According to HSE03, C1 Mn2 [No. 140] (remark: doubtful: it relaxed to a cell whose proportions differ from the given one's by over 8%) has a computed electronic band gap of 0.00 eV.

At the optB88-vdW level, beta-gallium monosulfide [No. 194] (+2% uniaxial strain parallel to [11-20]) shows a computed electronic band gap of 1.07 eV. When unstrained GaS (P63/mmc) is measured, the band gap is 2.5 eV.

At the HSE06 level, Rh1 Sr1 Zn1 [No. 187] shows a computed electronic band gap of 0.00 eV.

At the HSE06 level, Au2 Br1 Na3 [No. 123] shows a computed electronic band gap of 0.00 eV.

According to HSE06, Cu2 Si1 [No. 63] has a computed electronic band gap of 0.00 eV.

According to v2-sregTM, CuAu-I-type MnPd (+3% strain along the [001] axis, no transverse cell relaxation) has a computed electronic band gap of 0.00 eV.

At the LDA level, Pb4 S1 Se2 Te1 [No. 65] shows a computed electronic band gap of 0.19 eV.

At the HSE06 level, L12 Pd3Sn [Pm-3m] (+1.2% biaxial strain in the (001) plane) shows a computed electronic band gap of 0.00 eV.